{"compound": "W2VC2Si", "space_group": "Cm, no. 8", "method": "r²SCAN+D3(BJ)", "cell volume per atom [Å³ per atom]": 11.4}